orthorhombic Sr₂GaAlTe₅ in #36
functional: r2SCAN+rVV10
volume per atom: 32 Å³ per atom